DFT results

DD-PBE0 run on interstitial O₂ in a-InGaZnO₄, at the edge of a void, settling at charge 0 as a triplet O₂ molecule attached by a 2.62 Å O–In bond, the remaining O having zero metal coordination (remark: a learned potential made the glass; not checked against measurements, and a related check on crystals missed; one site in one model; includes a lasting rearrangement of the glass) finished: effective correlation energy U = -0.05 eV
HISS run on N_O in amorphous In-Ga oxide (In:Ga = 3:1), in place of an O atom that had two Ga neighbors at 1.84 and 1.88 Å and one In neighbor at 2.18 Å (remark: a learned potential made the glass; not checked against measurements, and a related check on crystals missed; a single hole may be bound too weakly; one site in one model) finished: effective correlation energy U = 0.25 eV
TASK run on interstitial H near the interface of nitrided SiO2 on the polar faces of 4H-SiC, 1.1 Å into the amorphous SiO2 from interface 1, the Si face, (0001), of 4H-SiC against nitrided SiO2, bonded to 1 C at charge +2, bonded to 1 Si at charge -1 (remark: one site in one model; includes a wider rearrangement of the stack; the same calculation in HSE06 missed its lab check) finished: effective correlation energy U (charge +1) = 1.99 eV
HSE06 hybrid DFT run on interstitial O₂ in a-InGaZnO with In:Ga:Zn = 1:3:2, adjacent to a void, where the charge 0 state is a triplet O₂ molecule with no metal bound to either O (remark: a learned potential made the glass; not checked against measurements, and a related check on crystals missed; one site in one model) finished: effective correlation energy U = -0.53 eV